Calculated properties

| Compound | Space group | System | Theory | Remark | Surface energy [J/m2] |
|---|---|---|---|---|---|
| CoCuSn4 | P4/mmm | (101) surface, 14.4 Å film | DFT-LDA | doubtful: it includes the strain energy of another functional's geometry | 0.78 |
| tetragonal CuAg2Mg | I-4m2 | (100)-oriented surface, 5.9 Å slab | r2SCAN+rVV10 | - | 1.30 |
| hexagonal ordered BaZnSi0.5Sn0.5 | P-6m2 | (11-20)-oriented surface, 6.7 Å slab | PET-OMAD-S (machine-learned potential) | - | 0.72 |
| BaPtGe3 | I4mm | (100) surface, 6.8 Å film | PET-OMAD-S (machine-learned potential) | - | 0.79 |
| tetragonal Zn4Cu4Hf | I4/mmm | (100)-oriented surface, 16.8 Å slab | r2SCAN+rVV10+SOC | doubtful: it includes the strain energy of another functional's geometry | 1.90 |
| orthorhombic NiHfGe | Pnma | (010)-oriented surface, 9.6 Å slab | r2SCAN+rVV10 | - | 2.60 |
| rhombohedral PtBa2 | R-3m | (11-20)-oriented surface, 11.3 Å slab | DFT (PBEsol) | - | 0.56 |
| orthorhombic ordered Mg0.4Cd0.6S0.6Se0.4 | Imm2 | (100)-oriented surface, 6.2 Å slab | HISS | doubtful: it includes the strain energy of another functional's geometry | 0.51 |
| LiSbO3 | R-3c | (11-20) surface, 7.8 Å film | PET-OMAD-S (machine-learned potential) | - | 1.46 |
| CaCoF4 | I41/a | (001) surface, 8.2 Å film | DFT (PBEsol) | - | 0.51 |
| YbMn2Ge2 | I4/mmm | (100) surface, 5.8 Å film | HSE06 hybrid DFT | doubtful: it includes the strain energy of another functional's geometry | 1.21 |
| monoclinic ordered Rb0.4Na0.6Br | C2/m | (010)-oriented surface, 4.5 Å slab | PET-OMat-S (machine-learned potential) | - | 0.13 |
| rhombohedral MoTaZr2C4 | R3m | (11-20)-oriented surface, 8.0 Å slab | HSE06 hybrid DFT | doubtful: it includes the strain energy of another functional's geometry | 3.05 |
| tetragonal CuNiSc | I4mm | (110)-oriented surface, 9.0 Å slab | DFT (PBEsol) | - | 1.43 |
| tetragonal Co2RhFe | I-4m2 | (100)-oriented surface, 7.2 Å slab | r2SCAN meta-GGA | - | 2.33 |
| hexagonal GaCuTi4N2 | P-6m2 | (11-20)-oriented surface, 4.4 Å slab | PET-OMat-S (machine-learned potential) | - | 2.02 |
| orthorhombic ordered Mg0.4Cd0.4Hg0.2Te | Imm2 | (100)-oriented surface, 9.2 Å slab | PET-MAD-S 1.6 (machine-learned potential) | - | 0.31 |
| tetragonal MnMgP | P4/nmm | (100)-oriented surface, 7.4 Å slab | HSE06 hybrid DFT | doubtful: it includes the strain energy of another functional's geometry | 0.88 |
| hexagonal Au3Pd | P63/mmc | (10-10)-oriented surface, 9.8 Å slab | DFT (PBEsol) | - | 1.16 |
| tetragonal PtLaBN | P4/nmm | (100)-oriented surface, 5.7 Å slab | r2SCAN+SOC | doubtful: it includes the strain energy of another functional's geometry | 1.70 |
| Bi3InSe6 | P21/m | (010) surface, 4.1 Å film | DFT-LDA | doubtful: it includes the strain energy of another functional's geometry | 0.35 |
| trigonal Y2BaS3 | P-3m1 | (10-10)-oriented surface, 13.8 Å slab | MACE-MPA-0 (machine-learned potential) | - | 1.06 |
| orthorhombic Ti5Sb | Cmmm | (010)-oriented surface, 13.0 Å slab | r2SCAN meta-GGA | - | 2.26 |
| trigonal Sn2SrTe3 | P-3m1 | (11-20)-oriented surface, 4.5 Å slab | PET-OMat-S (machine-learned potential) | - | 0.19 |